DFT results

compound  space group  case  method  remark  formation energy [eV]
WMoS₄  -  neutral sulfur-on-tungsten antisite defect in a sheet, 24-atom cell, from the pure elements  HSE06  -  7.01
TiRuIrSn  I4̄m2  neutral iridium-on-ruthenium antisite defect, 32-atom cell, from the pure elements  r²SCAN+SOC  -  -0.08
Ge₄SSeTe₂  R3m  neutral germanium-on-selenium antisite defect, 32-atom cell, from the pure elements  PBEsol  doubtful  1.33
Ba2IrAgC  P4/mmm  neutral Ba vacancy, 30-atom cell, from the pure elements  SevenNet-l3i5 (machine-learned potential)  doubtful  1.72
Sc3ZrO  Cm  neutral O vacancy (next to 5 Sc and 1 Zr), 30-atom cell, from the pure elements  PBEsol  -  5.99
Sr₄PdZn₃  Pmm2  neutral zinc monovacancy (site 3 of 3), 32-atom cell, from the pure elements  HSE06  doubtful: it includes the strain energy of another functional's geometry  0.65
Mo₃Ni  Pm3̄n  neutral molybdenum monovacancy, 32-atom cell, Mo-rich  optB88-vdW  doubtful: it includes the strain energy of another functional's geometry  2.32
Y2Co2Ga  P4/mbm  neutral Ga vacancy, 30-atom cell, from the pure elements  r²SCAN+rVV10  -  2.48
Rb₃KNa₂Bi₂  P3m1  neutral bismuth monovacancy (site 2 of 2), 32-atom cell, from the pure elements  PET-OMat-S (machine-learned potential)  -  2.06
InGa₅AlSb₇  Cm  neutral gallium monovacancy (site 3 of 5), 28-atom cell, from the pure elements  N12  doubtful: it includes the strain energy of another functional's geometry  2.12
Ca2Au3InGa4  P-4m2  neutral Ca interstitial, 30-atom cell, from the pure elements  vdW-DF  doubtful: it includes the strain energy of another functional's geometry  1.75
Nb2WVS8  Pmm2  neutral Nb vacancy (site 2 of 2), 24-atom cell, from the pure elements  PBEsol  doubtful: it includes the strain energy of another functional's geometry  5.22
Pd₂Cu₁₃  P1̄  neutral copper monovacancy (site 2 of 7), 30-atom cell, Cu-rich  PET-OMAD-S (machine-learned potential)  -  1.24
HfZr3P4  Pm-3m  neutral Zr vacancy, 32-atom cell, from the pure elements  r²SCAN+SOC  doubtful  2.89
Sc8AgGa2  C2/m  neutral Ga vacancy, 33-atom cell, from the pure elements  PBEsol  -  1.79
Nb8Ir  Fmmm  neutral Ir vacancy, 36-atom cell, Nb-rich  HSE06  doubtful: it includes the strain energy of another functional's geometry  3.49